* bare W(110), surface W atom (bonded to 10 W, and to 2 C and Ru of the adsorbate; 0.1 Å above the adsorbate-free surface's top heavy atom) beside intact adsorbed (2,4-dimethylpentadienyl)(ethylcyclopentadienyl)ruthenium, coverage 0.88 per nm²: r²SCAN ΔSCF on r²SCAN+rVV10 geometries (remark: its lab check passed, but had no case like this; partly dissociated, with a bond stretched by over 18%) W 4f7/2 core-level binding energy relative to EF (calibrated against one experimental peak) 31.37 eV, W 4f7/2 binding energy shift relative to the substrate peak -0.02 eV, initial-state W 4f7/2 chemical shift referenced to the substrate signal 0.06 eV, final-state contribution to the W 4f7/2 core-level shift relative to the substrate peak -0.08 eV